DFT results

interstitial H near the HfSiO4/Si(001) interface, 0.1 Å into the Si from interface 1, the upper (001) face of Si against HfSiO4, bonded to 1 O at charge +1, bonded to 1 Si at charge -1 | HSE (remark: one site in one model; a metastable level; its rebonding leaves an atom further out short of a bond; its depth differs with its charge; this method missed its lab check; includes rebonding) | unrelaxed charge transition level (0 → -1, initial-state geometry) with respect to the valence band top of Si: 0.78 eV | reorganization energy in the final charge state, q = 0 → -1: 0.63 eV | mass-weighted structural difference between the equilibrium geometries in charge states 0 and -1: 6.6 amu^½ Å